CoMoN2 in P63/mmc, double counting: following, bands: r2scan, kelvin: 600 by r2SCAN+DMFT at 600 K (remark: with mostly assumed scattering) -> DMFT-calculated S²/ρ in the PM phase at 600 K 0.0 μW/(cm K²), κel (DMFT, PM phase, T = 600 K) 10.1 W m⁻¹ K⁻¹
LiBa₄CrRe₂O₁₂ in R3̄m, double counting: following, bands: r2scan, kelvin: 600 by r2SCAN+DMFT at 600 K (remark: with mostly assumed scattering) -> DMFT-calculated S²/ρ in the PM phase at 600 K 2.3 μW/(cm K²), κel (DMFT, PM phase, T = 600 K) 3.6 W m⁻¹ K⁻¹
Mg₂MnPd₃Te₃ in Imm2, double counting: fixed, bands: r2scan, kelvin: 600 by r2SCAN+DMFT at 600 K with no U on the anions and a fixed double counting (remark: with mostly assumed scattering) -> DMFT-calculated S²/ρ in the PM phase at 600 K 4.5 μW/(cm K²), κel (DMFT, PM phase, T = 600 K) 2.1 W m⁻¹ K⁻¹